Calculations on Al(CH$_3$) adsorbed on the Rh(100) surface with RPBE//rev-vdW-DF2 (remark: the same calculation in rev-vdW-DF2 missed its lab check) yield a formation energy w.r.t. Al(s) + CH$_4$(g) + H$_2$(g) of -1.30 eV.
With optB88-vdW//rev-vdW-DF2, we obtain for PH$_2$ on the (101) face of Al/Cu-terminated θ-CuAl$_2$ (remark: the same calculation in rev-vdW-DF2 missed its lab check) a formation energy relative to PH$_3$(g) and H$_2$(g) of -0.79 eV.
With HSE06, we obtain for an O vacancy near the interface of SiO2 on Si3N4 (model 2) (0.6 Å from interface 1 in a-SiO$_2$, coordinated by 2 Si, E$_F$ at the a-Si$_3$N$_4$ VBM, chemical potential referenced to O$_2$ molecules) (remark: one site in one model; not checked against measurements) a formation energy, charge state +2 of 4.10 eV, a formation energy, charge state +1 of 4.93 eV, a formation energy, charge state 0 of 5.57 eV, a formation energy, charge state -1 of 8.98 eV and a formation energy, charge state -2 of 13.63 eV.
With r2SCAN+rVV10//rev-vdW-DF2, we obtain for CCO adsorbed on the Ir(100) surface (remark: the same calculation in rev-vdW-DF2 missed its lab check) an E$_f$ [CH$_4$(g)/H$_2$O(g)/H$_2$(g) reference] of 2.64 eV.
With HISS, we obtain for V_Si near the SiO$_2$/Si(001) interface, model 3 (on the Si side, 2.1 Å from interface 1, site with 4 Si nearest neighbors, Fermi level at the Si valence band maximum, Si reservoir) (remark: one site in one model; the defect moves or rebonds away from this site; includes a wider rearrangement of the stack; its rebonding leaves an atom further out short of a bond; not checked against measurements) a formation energy, charge state +2 of 1.53 eV, a formation energy, charge state +1 of 1.51 eV, a formation energy, charge state 0 of 2.28 eV and a formation energy, charge state -1 of 3.17 eV.
With HSE06+D3(BJ), we obtain for an O vacancy near the interface of a-SiO$_2$ on ML MoS$_2$ (interface 1, 6.1 Å into a-SiO$_2$, site CN = 2 (Si), ε$_F$ at VBM of ML-MoS$_2$, μ set by the O$_2$ molecule) (remark: one site in one model; not checked against measurements) a formation energy, charge state +2 of 5.11 eV, a formation energy, charge state +1 of 5.76 eV and a formation energy, charge state 0 of 5.85 eV.
With rev-vdW-DF2, we obtain for Al(N(CH3)2)I adsorbed on Al/Cu-terminated η2-CuAl(001) (axes b < c < a) (remark: this method missed its lab check) a formation energy E$_f$ with respect to solid aluminum and gaseous CH$_4$, NH$_3$, HI and H$_2$ of -1.39 eV.
With HSE06, we obtain for interstitial H near the amorphous Al$_2$O$_3$/β-Ga$_2$O$_3$($\bar{2}$01) interface (0.2 Å into the β-Ga2O3 from interface 1, bonded to 1 O at charge +1, bonded to 3 Al at charge -1, Fermi level at the VBM of β-Ga2O3, against H2 molecules) (remark: one site in one model; not checked against measurements) a formation energy, charge state 0 of 2.72 eV and a formation energy, charge state -1 of 5.49 eV.
With r²SCAN, we obtain for interstitial O near the interface of SiO$_2$ on the polar faces of 4H-SiC (5.0 Å into the amorphous SiO2 from interface 2, the C face, (000-1), of 4H-SiC against SiO2, bonded to 2 Si at charge 0, bonded to 2 Si at charge -2, Fermi level at the VBM of 4H-SiC, against O2 molecules) (remark: one site in one model; its depth differs with its charge; not checked against measurements) a formation energy, charge state -1 of 2.67 eV.
Calculations on Al(CH3)3Br adsorbed on Al-terminated D023-ZrAl3(110) with r2SCAN+rVV10//rev-vdW-DF2 (remark: the same calculation in rev-vdW-DF2 missed its lab check) yield a formation energy (reference phases: Al(s), HBr(g), CH$_4$(g), H$_2$(g)) of -0.36 eV.
With RPBE//rev-vdW-DF2, we obtain for Co(CO) adsorbed on Al/Co-terminated CoAl(110) precovered with 6.6 Al(CH3) per nm² (0.91 nm² cell) (remark: the same calculation in rev-vdW-DF2 missed its lab check on clean surfaces) a formation energy (reference phases: Co(s), CH$_4$(g), H$_2$O(g), H$_2$(g)) of 1.39 eV and a change in E$_{ads}$ with respect to the pristine surface (positive = less strongly bound) of -0.72 eV.
Calculations on the N_O defect in a-In-Ga-Zn-O with a cation ratio of In:Ga:Zn = 1:2:1 (O site originally coordinated by two Ga (1.82, 1.87 Å) and one In (2.08 Å), Fermi level at the CBM, referenced to ½N$_2$ and ½O$_2$) with r²SCAN (remark: a learned potential made the glass; not checked against measurements, and a related check on crystals missed; one site in one model; includes a lasting rearrangement of the glass) yield a formation energy of the defect in the +1 charge state of 5.73 eV.
With PBEsol on r2SCAN geometries, we obtain for the neutral Al vacancy in Ru$_2$Al$_3$ (space group I4/mmm) (Δμ$_i$ ≤ 0 and vacancy E$_f$ ≥ 0 as the only bounds on the rich limits, no limits from other compounds) (remark: not checked against measurements) a formation energy in the Ru-rich limit of 2.03 eV and a formation energy in the Al-rich limit of 3.15 eV.
Calculations on CH$_2$CHCHC on Al-terminated Ni$_2$Al$_3$(10$\bar{1}$1) with RPBE//rev-vdW-DF2 (remark: the same calculation in rev-vdW-DF2 missed its lab check) yield a formation energy relative to CH$_4$(g) and H$_2$(g) of 4.39 eV.
With HSE06, we obtain for vacant N site near the boundary between Si$_3$N$_4$ and GaN(1$\bar{1}$00) (Si$_3$N$_4$ (amorphous), 5.2 Å in from interface 2, site with silicon coordination 3, μ$_e$ at the GaN valence band top, energy referred to N$_2$ molecules) (remark: one site in one model; its rebonding leaves an atom further out short of a bond; not checked against measurements) a formation energy, charge state +3 of -5.92 eV and a formation energy, charge state +2 of -3.12 eV.
With HISS, we obtain for H_i in the interfacial region of Si$_2$N$_2$O on Si(001) (1.3 Å deep on the Si side of interface 2, 2 Si bonds for q = +1, 1 Si bonds for q = -1, E$_F$ = E$_{VBM}$(Si), μ from H$_2$ molecules) (remark: one site in one model; not checked against measurements) a formation energy, charge state +1 of -0.06 eV, a formation energy, charge state 0 of 0.95 eV and a formation energy, charge state -1 of 2.33 eV.
With HISS, we obtain for the Si-site vacancy in the interface region of Al$_2$O$_3$ on a 4H-SiC(0001) substrate (0.8 Å into the 4H-SiC from interface 1, the Si face, (0001), of 4H-SiC against Al2O3, at a site bonded to 3 C + 1 O, Fermi level at the VBM of 4H-SiC, against Si) (remark: one site in one model; the defect moves or rebonds away from this site; not checked against measurements) a formation energy, charge state +2 of 3.87 eV and a formation energy, charge state +1 of 6.09 eV.
With HSE06, we obtain for a near-interface Ga vacancy, Si$_3$N$_4$ on the polar faces of Al$_{0.25}$Ga$_{0.75}$N (0.7 Å into the Al0.25Ga0.75N from interface 1, the metal face, (0001), of Al0.25Ga0.75N against Si3N4, at a site bonded to 4 N, Fermi level at the VBM of Al0.25Ga0.75N, against α-Ga) (remark: one site in one model; a hybrid's energy for a metal is a doubtful reference; not checked against measurements) a formation energy, charge state 0 of 7.66 eV, a formation energy, charge state -1 of 9.34 eV, a formation energy, charge state -2 of 11.62 eV and a formation energy, charge state -3 of 14.45 eV.
With optB88-vdW//rev-vdW-DF2, we obtain for OH* on (CH$_3$)$_3$CN-precovered Mo(321), 3.0 (CH$_3$)$_3$CN nm⁻² (supercell area of 1.67 nm²) (remark: the same calculation in rev-vdW-DF2 missed its lab check on clean surfaces; the layer has a lower arrangement that the search missed; the search may have missed a lower arrangement of the layer) a formation energy relative to H$_2$O(g) and H$_2$(g) of -1.71 eV.
Calculations on hydrogen interstitial near the interface between monoclinic ZrO$_2$(001) and amorphous SiO$_2$ (d = 0.4 Å from interface 1 into the a-SiO$_2$, q = +1: bonded to 1 O, q = -1: bonded to 2 Zr, Fermi level at the valence-band maximum of monoclinic ZrO$_2$, relative to H$_2$ molecules) with HSE06 (remark: one site in one model; the H stays a proton, with its electrons on the stack's own atoms; not checked against measurements) yield a formation energy, charge state 0 of 1.26 eV.
Calculations on SiHBr$_2$ on Si-terminated Mo$_5$Si$_3$(110) with rev-vdW-DF2 (remark: this method missed its lab check) yield an E$_f$ [HBr(g)/SiH$_4$(g)/H$_2$(g) reference] of -3.26 eV.
With HSE06, we obtain for a germanium vacancy close to the interface between SiO$_2$ and Si$_{0.75}$Ge$_{0.25}$(110) strained to the Si lattice constant (4.8 Å deep on the Si$_{0.75}$Ge$_{0.25}$ side of interface 1, site with 1 Ge and 3 Si bonds, E$_F$ = E$_{VBM}$(Si$_{0.75}$Ge$_{0.25}$), μ from Ge) (remark: one site in one model; the carrier is trapped on other atoms nearby; not checked against measurements) a formation energy, charge state -1 of 3.94 eV.
With RPBE//rev-vdW-DF2, we obtain for cyclo[C(CH$_3$)(NCH$_3$)N(CH$_3$)Si](ads) on Ni(111) (remark: the same calculation in rev-vdW-DF2 missed its lab check; a bond is so stretched that an adsorbate may be little more than its pieces; some starts fell apart, so it may be short-lived) a formation energy referenced to gas-phase CH$_4$, NH$_3$, SiH$_4$ and H$_2$ of 5.46 eV.
With HSE06, we obtain for V_O near the interface of an amorphous Al$_2$O$_3$ layer on bixbyite In$_2$O$_3$(001) (1.1 Å into the amorphous Al2O3 from interface 2, at a site bonded to 3 Al + 1 In, Fermi level at the VBM of bixbyite In2O3, against O2 molecules) (remark: one site in one model; a nearby site is lower; a lower state of another sort isn't counted; not converged with the cell's size; a lower structure may be missing; not checked against measurements) a formation energy, charge state +2 of -2.33 eV.